Q: What does r2SCAN+rVV10 give for the (111) surface of ZrCu2Zn (Fm-3m)?
A: The specific surface energy is 2.20 J/m2.